| Formula | Symmetry | System | Theory | Remark | Result | experiment |
|---|---|---|---|---|---|---|
| PbCd2SSe2 | P-3m1 | - | DFT-PBE | doubtful: the gap is so narrow that the bands may be inverted | hole mass (harmonic mean over directions) 0.489 m_e | - |
| KBiO2 | R-3m | - | DFT-PBE | - | hole mass (harmonic mean over directions) 2.199 m_e | - |
| AlTaO4 | Cmc21 | +4.5% shear strain between [001] and [010] | DFT (r2SCAN) | doubtful | hole mass (harmonic mean over directions) 1.342 m_e | - |
| GeSi3 | P3m1 | at 1 GPa | GFN1-xTB (tight binding) | - | hole mass (harmonic mean over directions) 0.321 m_e | - |
| Bi2RuTiO6 | R-3 | - | DFT-PBE | - | hole mass (harmonic mean over directions) 1.610 m_e | - |
| LaYAl2O6 | P4/mmm | - | DFT-PBE | doubtful | hole mass (harmonic mean over directions) 0.861 m_e | - |
| Ga2Al3As5 | R3m | under biaxial strain of -4.5% in the (10-10) plane, other dimensions fixed | DFT-PBE | - | hole mass (harmonic mean over directions) 0.187 m_e; energy relative to the unstrained cell 53.57 meV/atom; mean in-plane stress, positive in tension -8.796 GPa | - |
| NaLaZr2O6 | Pmma | +1.2% biaxial strain in the (010) plane | DFT (r2SCAN) | doubtful | hole mass (harmonic mean over directions) 1.230 m_e | - |
| Nb2Se5 | Pbam | - | SCAN | doubtful: the gap is so narrow that the bands may be inverted | hole mass (harmonic mean over directions) 0.482 m_e | - |
| CsLuTi2O6 | Amm2 | - | DFT-PBEsol | - | hole mass (harmonic mean over directions) 1.911 m_e | - |
| GaBPSb | P3m1 | - | GLLB-SC | - | hole mass (harmonic mean over directions) 0.248 m_e | - |
| SnCdSe2 | - | ultrathin sheet, uniaxial strain ε_xx = +3%, x ∥ shortest lattice vector | DFT-PBEsol | - | hole mass (harmonic mean over directions) 0.676 m_e; energy relative to the unstrained cell 3.506 meV/atom; uniaxial stress, positive in tension 0.711 N/m | - |
| lithium bismuthate (LiBiO3) | R-3 | - | rSCAN | - | hole mass (harmonic mean over directions) 2.892 m_e | - |
| YTaO4 | I-4m2 | on the lattice of ScTaO4 | DFT-PBEsol | - | hole mass (harmonic mean over directions) 2.180 m_e | - |
| orthorhombic SiS2 | Ibam | +2.4% biaxial strain in the (001) plane, other dimensions held | r2SCAN+D4 | - | hole mass (harmonic mean over directions) 1.766 m_e; energy relative to the unstrained cell 1.822 meV/atom; mean in-plane stress, positive in tension 0.442 GPa | - |
| sinoite (disilicon dinitride oxide) | - | -3% (010) biaxial strain | DFT (r2SCAN) | doubtful | hole mass (harmonic mean over directions) 3.617 m_e | - |
| GeSi2O6 | C222 | at 6 gigapascals | DFT-PBE | doubtful | hole mass (harmonic mean over directions) 2.587 m_e | - |
| YGaN2 | P3m1 | - | DFT (r2SCAN) | doubtful | hole mass (harmonic mean over directions) 1.650 m_e | - |
| BiInSb4Te9 | - | sheet, +1.6% biaxial strain in its plane | DFT-PBEsol | - | hole mass (harmonic mean over directions) 0.420 m_e; energy relative to the unstrained cell 3.534 meV/atom; mean in-plane stress, positive in tension 1.112 N/m | - |
| Ga3AlO6 | Cm | - | GLLB-SC | doubtful | hole mass (harmonic mean over directions) 3.996 m_e | - |
| BC8 carbon | - | under biaxial strain of +2.4% in the (110) plane, other dimensions fixed | DFT-PBEsol | - | hole mass (harmonic mean over directions) 0.496 m_e; energy relative to the unstrained cell 21.48 meV/atom; mean in-plane stress, positive in tension 24.92 GPa | unstrained C (diamond, Fd-3m): hole mass 1.1 m_e (300 K) |
| B-Nb2O5 | C2/c | +1% uniaxial strain along [010] | DFT-PBEsol | - | hole mass (harmonic mean over directions) 2.792 m_e | - |
| YBiAl2O6 | I-42m | - | DFT-PBEsol | doubtful | hole mass (harmonic mean over directions) 1.459 m_e | - |
| Zn5Hg2SeTe6 | Imm2 | - | PBE+D4 | - | hole mass (harmonic mean over directions) 0.354 m_e | - |
| MgMnF4 | Cmmm | - | LDA (VWN) | doubtful | hole mass (harmonic mean over directions) 3.728 m_e | - |
| CdZn4S5 | P3m1 | +1% biaxial strain in the (0001) plane | DFT (r2SCAN) | - | hole mass (harmonic mean over directions) 0.684 m_e; energy relative to the unstrained cell 1.635 meV/atom; mean in-plane stress, positive in tension 1.299 GPa | - |
| W3MoO12 | P4 | -3.6% biaxial strain in the (100) plane, other dimensions held | DFT-PBEsol | doubtful | hole mass (harmonic mean over directions) 1.806 m_e; energy relative to the unstrained cell 27.75 meV/atom | - |
| BaPbTi2O6 | P4/mmm | - | DFT-PBEsol | doubtful | hole mass (harmonic mean over directions) 0.839 m_e | - |
| MgCd3S4 | R3m | under uniaxial strain of +2.4% in the [0001] direction, other dimensions fixed | DFT-PBEsol | - | hole mass (harmonic mean over directions) 0.380 m_e; energy relative to the unstrained cell 3.633 meV/atom; uniaxial stress, positive in tension 2.245 GPa | - |
| Li2TaNbO6 | R3 | +1% biaxial strain in the (0001) plane | DFT-PBEsol | - | hole mass (harmonic mean over directions) 1.957 m_e | - |
| KScTi2O6 | Pmm2 | - | LAK | - | hole mass (harmonic mean over directions) 2.234 m_e | - |
| K2PdCl4 | P4/mmm | +2.4% biaxial strain in the (100) plane | DFT-PBEsol | doubtful | hole mass (harmonic mean over directions) 5.487 m_e | - |